{"formula": "isolated neutral Pd–Ag atom pair", "case": "best candidate found for the electronic ground state", "xc": "scalar-relativistic r²SCAN", "ΔE from the lowest to the next-lowest electronic configuration found at R = 1.1 Å [eV]": 0.77, "ΔE from the lowest to the next-lowest electronic configuration found at R = 1.2 Å [eV]": 0.24, "ΔE from the lowest to the next-lowest electronic configuration found at R = 1.3 Å [eV]": 0.73, "ΔE from the lowest to the next-lowest electronic configuration found at R = 1.6 Å [eV]": 0.91, "ΔE from the lowest to the next-lowest electronic configuration found at R = 1.8 Å [eV]": 0.59, "ΔE from the lowest to the next-lowest electronic configuration found at R = 2 Å [eV]": 0.45}
{"formula": "isolated neutral F–Zr atom pair", "case": "best candidate found for the electronic ground state", "xc": "scalar-relativistic r²SCAN", "ΔE from the lowest to the next-lowest electronic configuration found at R = 0.15 Å [eV]": 0.65, "ΔE from the lowest to the next-lowest electronic configuration found at R = 0.25 Å [eV]": 0.71, "ΔE from the lowest to the next-lowest electronic configuration found at R = 0.3 Å [eV]": 0.25, "ΔE from the lowest to the next-lowest electronic configuration found at R = 0.35 Å [eV]": 0.74, "ΔE from the lowest to the next-lowest electronic configuration found at R = 0.4 Å [eV]": 0.67, "ΔE from the lowest to the next-lowest electronic configuration found at R = 0.45 Å [eV]": 0.52}
{"formula": "isolated neutral Ga–Rb atom pair", "case": "best candidate found for the electronic ground state", "xc": "scalar-relativistic r²SCAN", "ΔE from the lowest to the next-lowest electronic configuration found at R = 2.6 Å [eV]": 0.32, "ΔE from the lowest to the next-lowest electronic configuration found at R = 2.8 Å [eV]": 0.04}
{"formula": "isolated neutral B–In atom pair", "case": "best candidate found for the electronic ground state", "xc": "scalar-relativistic r²SCAN", "ΔE from the lowest to the next-lowest electronic configuration found at R = 0.9 Å [eV]": 0.99, "ΔE from the lowest to the next-lowest electronic configuration found at R = 1 Å [eV]": 0.72, "ΔE from the lowest to the next-lowest electronic configuration found at R = 1.1 Å [eV]": 0.59, "ΔE from the lowest to the next-lowest electronic configuration found at R = 1.2 Å [eV]": 0.61, "ΔE from the lowest to the next-lowest electronic configuration found at R = 1.3 Å [eV]": 0.74, "ΔE from the lowest to the next-lowest electronic configuration found at R = 1.4 Å [eV]": 0.95}
{"formula": "isolated neutral Mo–La atom pair", "case": "best candidate found for the electronic ground state", "xc": "scalar-relativistic r²SCAN", "ΔE from the lowest to the next-lowest electronic configuration found at R = 1.2 Å [eV]": 0.82, "ΔE from the lowest to the next-lowest electronic configuration found at R = 1.3 Å [eV]": 0.16, "ΔE from the lowest to the next-lowest electronic configuration found at R = 1.4 Å [eV]": 0.76, "ΔE from the lowest to the next-lowest electronic configuration found at R = 1.8 Å [eV]": 0.44, "ΔE from the lowest to the next-lowest electronic configuration found at R = 2 Å [eV]": 0.30, "ΔE from the lowest to the next-lowest electronic configuration found at R = 2.2 Å [eV]": 0.76}
{"formula": "isolated neutral Co–In atom pair", "case": "best candidate found for the electronic ground state", "xc": "scalar-relativistic r²SCAN", "ΔE from the lowest to the next-lowest electronic configuration found at R = 0.9 Å [eV]": 0.32, "ΔE from the lowest to the next-lowest electronic configuration found at R = 1 Å [eV]": 0.56, "ΔE from the lowest to the next-lowest electronic configuration found at R = 1.1 Å [eV]": 0.17, "ΔE from the lowest to the next-lowest electronic configuration found at R = 1.2 Å [eV]": 0.01, "ΔE from the lowest to the next-lowest electronic configuration found at R = 1.3 Å [eV]": 0.50, "ΔE from the lowest to the next-lowest electronic configuration found at R = 1.4 Å [eV]": 0.37}
{"formula": "isolated neutral Be–Co atom pair", "case": "best candidate found for the electronic ground state", "xc": "scalar-relativistic r²SCAN", "ΔE from the lowest to the next-lowest electronic configuration found at R = 0.1 Å [eV]": 0.74, "ΔE from the lowest to the next-lowest electronic configuration found at R = 0.125 Å [eV]": 0.66, "ΔE from the lowest to the next-lowest electronic configuration found at R = 0.15 Å [eV]": 0.62, "ΔE from the lowest to the next-lowest electronic configuration found at R = 0.2 Å [eV]": 0.67, "ΔE from the lowest to the next-lowest electronic configuration found at R = 0.25 Å [eV]": 0.80, "ΔE from the lowest to the next-lowest electronic configuration found at R = 0.3 Å [eV]": 0.92}
{"formula": "isolated neutral Br–Pd atom pair", "case": "best candidate found for the electronic ground state", "xc": "scalar-relativistic r²SCAN", "ΔE from the lowest to the next-lowest electronic configuration found at R = 1.5 Å [eV]": 0.64, "ΔE from the lowest to the next-lowest electronic configuration found at R = 1.6 Å [eV]": 0.54, "ΔE from the lowest to the next-lowest electronic configuration found at R = 1.8 Å [eV]": 0.25, "ΔE from the lowest to the next-lowest electronic configuration found at R = 2 Å [eV]": 0.02, "ΔE from the lowest to the next-lowest electronic configuration found at R = 2.2 Å [eV]": 0.12}
{"formula": "isolated neutral Cu–Ge atom pair", "case": "best candidate found for the electronic ground state", "xc": "scalar-relativistic r²SCAN", "ΔE from the lowest to the next-lowest electronic configuration found at R = 0.9 Å [eV]": 0.32, "ΔE from the lowest to the next-lowest electronic configuration found at R = 1 Å [eV]": 0.94, "ΔE from the lowest to the next-lowest electronic configuration found at R = 1.2 Å [eV]": 0.95, "ΔE from the lowest to the next-lowest electronic configuration found at R = 1.3 Å [eV]": 0.51, "ΔE from the lowest to the next-lowest electronic configuration found at R = 1.4 Å [eV]": 0.18, "ΔE from the lowest to the next-lowest electronic configuration found at R = 1.5 Å [eV]": 0.09}
{"formula": "isolated neutral H–Mg atom pair", "case": "best candidate found for the electronic ground state", "xc": "scalar-relativistic r²SCAN", "ΔE from the lowest to the next-lowest electronic configuration found at R = 0.6 Å [eV]": 0.93}
{"formula": "isolated neutral Sc–Sb atom pair", "case": "best candidate found for the electronic ground state", "xc": "scalar-relativistic r²SCAN", "ΔE from the lowest to the next-lowest electronic configuration found at R = 1.8 Å [eV]": 0.09, "ΔE from the lowest to the next-lowest electronic configuration found at R = 2 Å [eV]": 0.46, "ΔE from the lowest to the next-lowest electronic configuration found at R = 2.2 Å [eV]": 0.69, "ΔE from the lowest to the next-lowest electronic configuration found at R = 2.4 Å [eV]": 0.44}
{"formula": "isolated neutral Be–K atom pair", "case": "best candidate found for the electronic ground state", "xc": "scalar-relativistic r²SCAN", "ΔE from the lowest to the next-lowest electronic configuration found at R = 1.4 Å [eV]": 0.32, "ΔE from the lowest to the next-lowest electronic configuration found at R = 1.5 Å [eV]": 0.27, "ΔE from the lowest to the next-lowest electronic configuration found at R = 1.6 Å [eV]": 0.15, "ΔE from the lowest to the next-lowest electronic configuration found at R = 1.8 Å [eV]": 0.23, "ΔE from the lowest to the next-lowest electronic configuration found at R = 2 Å [eV]": 0.65, "ΔE from the lowest to the next-lowest electronic configuration found at R = 2.2 Å [eV]": 0.43}
{"formula": "isolated neutral Co–Nb atom pair", "case": "best candidate found for the electronic ground state", "xc": "scalar-relativistic r²SCAN", "ΔE from the lowest to the next-lowest electronic configuration found at R = 1.8 Å [eV]": 0.09, "ΔE from the lowest to the next-lowest electronic configuration found at R = 2 Å [eV]": 0.34}
{"formula": "an isolated pair of neutral Ne and La atoms", "case": "lowest electronic state found", "xc": "scalar-relativistic r²SCAN", "ΔE from the lowest to the next-lowest electronic configuration found at R = 0.6 Å [eV]": 0.04, "ΔE from the lowest to the next-lowest electronic configuration found at R = 0.7 Å [eV]": 0.35, "ΔE from the lowest to the next-lowest electronic configuration found at R = 0.8 Å [eV]": 0.03, "ΔE from the lowest to the next-lowest electronic configuration found at R = 0.9 Å [eV]": 0.03, "ΔE from the lowest to the next-lowest electronic configuration found at R = 1 Å [eV]": 0.05, "ΔE from the lowest to the next-lowest electronic configuration found at R = 1.1 Å [eV]": 0.05}
{"formula": "isolated neutral S–Ti atom pair", "case": "best candidate found for the electronic ground state", "xc": "scalar-relativistic r²SCAN", "ΔE from the lowest to the next-lowest electronic configuration found at R = 1.2 Å [eV]": 0.18, "ΔE from the lowest to the next-lowest electronic configuration found at R = 1.3 Å [eV]": 0.26, "ΔE from the lowest to the next-lowest electronic configuration found at R = 1.4 Å [eV]": 0.23, "ΔE from the lowest to the next-lowest electronic configuration found at R = 1.5 Å [eV]": 0.36, "ΔE from the lowest to the next-lowest electronic configuration found at R = 1.6 Å [eV]": 0.56, "ΔE from the lowest to the next-lowest electronic configuration found at R = 1.8 Å [eV]": 0.99}
{"formula": "isolated neutral Rh–Hf atom pair", "case": "best candidate found for the electronic ground state", "xc": "scalar-relativistic r²SCAN", "ΔE from the lowest to the next-lowest electronic configuration found at R = 1.5 Å [eV]": 0.54, "ΔE from the lowest to the next-lowest electronic configuration found at R = 1.6 Å [eV]": 0.73, "ΔE from the lowest to the next-lowest electronic configuration found at R = 1.8 Å [eV]": 0.58, "ΔE from the lowest to the next-lowest electronic configuration found at R = 2 Å [eV]": 0.34}
{"formula": "an isolated pair of neutral H and Fe atoms", "case": "lowest electronic state found", "xc": "scalar-relativistic r²SCAN", "ΔE from the lowest to the next-lowest electronic configuration found at R = 0.25 Å [eV]": 0.61, "ΔE from the lowest to the next-lowest electronic configuration found at R = 0.3 Å [eV]": 0.57, "ΔE from the lowest to the next-lowest electronic configuration found at R = 0.35 Å [eV]": 0.46, "ΔE from the lowest to the next-lowest electronic configuration found at R = 0.4 Å [eV]": 0.31, "ΔE from the lowest to the next-lowest electronic configuration found at R = 0.45 Å [eV]": 0.13, "ΔE from the lowest to the next-lowest electronic configuration found at R = 0.5 Å [eV]": 0.03}
{"formula": "isolated neutral F–Rh atom pair", "case": "best candidate found for the electronic ground state", "xc": "scalar-relativistic r²SCAN", "ΔE from the lowest to the next-lowest electronic configuration found at R = 0.25 Å [eV]": 0.15, "ΔE from the lowest to the next-lowest electronic configuration found at R = 0.4 Å [eV]": 0.96, "ΔE from the lowest to the next-lowest electronic configuration found at R = 0.45 Å [eV]": 0.39, "ΔE from the lowest to the next-lowest electronic configuration found at R = 0.8 Å [eV]": 0.88, "ΔE from the lowest to the next-lowest electronic configuration found at R = 0.9 Å [eV]": 0.99, "ΔE from the lowest to the next-lowest electronic configuration found at R = 1.1 Å [eV]": 0.98}
{"formula": "isolated neutral Ni–As atom pair", "case": "best candidate found for the electronic ground state", "xc": "scalar-relativistic r²SCAN", "ΔE from the lowest to the next-lowest electronic configuration found at R = 0.3 Å [eV]": 0.75, "ΔE from the lowest to the next-lowest electronic configuration found at R = 0.35 Å [eV]": 0.89, "ΔE from the lowest to the next-lowest electronic configuration found at R = 0.4 Å [eV]": 0.14, "ΔE from the lowest to the next-lowest electronic configuration found at R = 0.45 Å [eV]": 0.04, "ΔE from the lowest to the next-lowest electronic configuration found at R = 0.9 Å [eV]": 0.78, "ΔE from the lowest to the next-lowest electronic configuration found at R = 1 Å [eV]": 0.43}
{"formula": "isolated Te⁰–Te⁰ atom pair", "case": "best candidate found for the electronic ground state", "xc": "scalar-relativistic r²SCAN", "ΔE from the lowest to the next-lowest electronic configuration found at R = 0.35 Å [eV]": 0.56, "ΔE from the lowest to the next-lowest electronic configuration found at R = 0.4 Å [eV]": 0.71, "ΔE from the lowest to the next-lowest electronic configuration found at R = 0.45 Å [eV]": 0.97, "ΔE from the lowest to the next-lowest electronic configuration found at R = 0.6 Å [eV]": 0.47, "ΔE from the lowest to the next-lowest electronic configuration found at R = 0.7 Å [eV]": 0.15, "ΔE from the lowest to the next-lowest electronic configuration found at R = 0.8 Å [eV]": 0.08}
{"formula": "isolated neutral Br–La atom pair", "case": "best candidate found for the electronic ground state", "xc": "scalar-relativistic r²SCAN", "ΔE from the lowest to the next-lowest electronic configuration found at R = 1.2 Å [eV]": 0.26, "ΔE from the lowest to the next-lowest electronic configuration found at R = 1.3 Å [eV]": 0.17, "ΔE from the lowest to the next-lowest electronic configuration found at R = 1.4 Å [eV]": 0.16, "ΔE from the lowest to the next-lowest electronic configuration found at R = 1.5 Å [eV]": 0.18, "ΔE from the lowest to the next-lowest electronic configuration found at R = 1.6 Å [eV]": 0.52, "ΔE from the lowest to the next-lowest electronic configuration found at R = 1.8 Å [eV]": 0.09}
{"formula": "isolated neutral W–Au atom pair", "case": "best candidate found for the electronic ground state", "xc": "scalar-relativistic r²SCAN", "ΔE from the lowest to the next-lowest electronic configuration found at R = 0.45 Å [eV]": 0.13, "ΔE from the lowest to the next-lowest electronic configuration found at R = 0.6 Å [eV]": 0.71, "ΔE from the lowest to the next-lowest electronic configuration found at R = 0.7 Å [eV]": 0.06, "ΔE from the lowest to the next-lowest electronic configuration found at R = 0.8 Å [eV]": 0.54, "ΔE from the lowest to the next-lowest electronic configuration found at R = 0.9 Å [eV]": 0.80, "ΔE from the lowest to the next-lowest electronic configuration found at R = 1 Å [eV]": 0.78}
{"formula": "isolated neutral Fe–Br atom pair", "case": "best candidate found for the electronic ground state", "xc": "scalar-relativistic r²SCAN", "ΔE from the lowest to the next-lowest electronic configuration found at R = 1.6 Å [eV]": 0.72, "ΔE from the lowest to the next-lowest electronic configuration found at R = 1.8 Å [eV]": 0.49, "ΔE from the lowest to the next-lowest electronic configuration found at R = 2 Å [eV]": 0.31}
{"formula": "an isolated pair of neutral Be and Se atoms", "case": "lowest electronic state found", "xc": "scalar-relativistic r²SCAN", "ΔE from the lowest to the next-lowest electronic configuration found at R = 0.125 Å [eV]": 0.36, "ΔE from the lowest to the next-lowest electronic configuration found at R = 0.15 Å [eV]": 0.83, "ΔE from the lowest to the next-lowest electronic configuration found at R = 0.25 Å [eV]": 0.98, "ΔE from the lowest to the next-lowest electronic configuration found at R = 0.3 Å [eV]": 0.94}
{"formula": "isolated neutral F–Ta atom pair", "case": "best candidate found for the electronic ground state", "xc": "scalar-relativistic r²SCAN", "ΔE from the lowest to the next-lowest electronic configuration found at R = 0.2 Å [eV]": 0.82, "ΔE from the lowest to the next-lowest electronic configuration found at R = 0.25 Å [eV]": 0.68, "ΔE from the lowest to the next-lowest electronic configuration found at R = 0.7 Å [eV]": 0.14, "ΔE from the lowest to the next-lowest electronic configuration found at R = 0.9 Å [eV]": 0.13, "ΔE from the lowest to the next-lowest electronic configuration found at R = 1 Å [eV]": 0.79, "ΔE from the lowest to the next-lowest electronic configuration found at R = 1.1 Å [eV]": 0.80}
{"formula": "isolated neutral Y–Sb atom pair", "case": "best candidate found for the electronic ground state", "xc": "scalar-relativistic r²SCAN", "ΔE from the lowest to the next-lowest electronic configuration found at R = 0.8 Å [eV]": 0.82, "ΔE from the lowest to the next-lowest electronic configuration found at R = 0.9 Å [eV]": 0.80, "ΔE from the lowest to the next-lowest electronic configuration found at R = 1 Å [eV]": 0.78, "ΔE from the lowest to the next-lowest electronic configuration found at R = 1.1 Å [eV]": 0.74, "ΔE from the lowest to the next-lowest electronic configuration found at R = 1.2 Å [eV]": 0.67, "ΔE from the lowest to the next-lowest electronic configuration found at R = 1.3 Å [eV]": 0.06}
{"formula": "an isolated pair of neutral He and Ar atoms", "case": "lowest electronic state found", "xc": "scalar-relativistic r²SCAN", "ΔE from the lowest to the next-lowest electronic configuration found at R = 0.8 Å [eV]": 0.34, "ΔE from the lowest to the next-lowest electronic configuration found at R = 0.9 Å [eV]": 0.65}
{"formula": "an isolated pair of neutral In and Hf atoms", "case": "lowest electronic state found", "xc": "scalar-relativistic r²SCAN", "ΔE from the lowest to the next-lowest electronic configuration found at R = 2.6 Å [eV]": 0.09}
{"formula": "isolated neutral Tc–Ru atom pair", "case": "best candidate found for the electronic ground state", "xc": "scalar-relativistic r²SCAN", "ΔE from the lowest to the next-lowest electronic configuration found at R = 0.8 Å [eV]": 0.62, "ΔE from the lowest to the next-lowest electronic configuration found at R = 0.9 Å [eV]": 0.40, "ΔE from the lowest to the next-lowest electronic configuration found at R = 1 Å [eV]": 0.03, "ΔE from the lowest to the next-lowest electronic configuration found at R = 1.1 Å [eV]": 0.14, "ΔE from the lowest to the next-lowest electronic configuration found at R = 1.2 Å [eV]": 0.32, "ΔE from the lowest to the next-lowest electronic configuration found at R = 1.3 Å [eV]": 0.11}
{"formula": "an isolated pair of neutral Ar and Ti atoms", "case": "lowest electronic state found", "xc": "scalar-relativistic r²SCAN", "ΔE from the lowest to the next-lowest electronic configuration found at R = 0.2 Å [eV]": 0.89, "ΔE from the lowest to the next-lowest electronic configuration found at R = 0.25 Å [eV]": 0.29, "ΔE from the lowest to the next-lowest electronic configuration found at R = 0.3 Å [eV]": 0.57, "ΔE from the lowest to the next-lowest electronic configuration found at R = 0.35 Å [eV]": 0.44, "ΔE from the lowest to the next-lowest electronic configuration found at R = 0.4 Å [eV]": 0.69, "ΔE from the lowest to the next-lowest electronic configuration found at R = 0.5 Å [eV]": 0.75}
{"formula": "isolated neutral Co–Y atom pair", "case": "best candidate found for the electronic ground state", "xc": "scalar-relativistic r²SCAN", "ΔE from the lowest to the next-lowest electronic configuration found at R = 0.4 Å [eV]": 0.05, "ΔE from the lowest to the next-lowest electronic configuration found at R = 0.45 Å [eV]": 0.19, "ΔE from the lowest to the next-lowest electronic configuration found at R = 0.5 Å [eV]": 0.72, "ΔE from the lowest to the next-lowest electronic configuration found at R = 0.6 Å [eV]": 0.08, "ΔE from the lowest to the next-lowest electronic configuration found at R = 1.1 Å [eV]": 0.99, "ΔE from the lowest to the next-lowest electronic configuration found at R = 1.2 Å [eV]": 0.86}
{"formula": "isolated neutral C–Al atom pair", "case": "best candidate found for the electronic ground state", "xc": "scalar-relativistic r²SCAN", "ΔE from the lowest to the next-lowest electronic configuration found at R = 1.3 Å [eV]": 0.68, "ΔE from the lowest to the next-lowest electronic configuration found at R = 1.4 Å [eV]": 0.57, "ΔE from the lowest to the next-lowest electronic configuration found at R = 1.5 Å [eV]": 0.09, "ΔE from the lowest to the next-lowest electronic configuration found at R = 1.6 Å [eV]": 0.32}